DFT results

[LAK] Bi2 K1 Rb1 Zn2 (P-3m1), on the lattice of RbKZn2Sb2 (remark: doubtful: the gap is so narrow that the bands may be crossed or inverted): computed smallest valence-to-conduction band gap at the same k-point = 0.065 eV
[evGW0@r²SCAN] Al4 As3 P1 (R3m), at 6 GPa: computed smallest valence-to-conduction band gap at the same k-point = 2.935 eV
[DFT-HSE06] Se5 Sn1 Zn4 (Imm2): computed smallest valence-to-conduction band gap at the same k-point = 1.799 eV
[DFT (LDA)] 1T-SnSe2 (P-3m1), +1.5% biaxial strain in the (0001) plane: computed smallest valence-to-conduction band gap at the same k-point = 0.546 eV; vs expt.: unstrained SnSe2 (CdI2 type (C6), P-3m1): smallest direct gap = 1.62 eV (direct transition, optical absorption)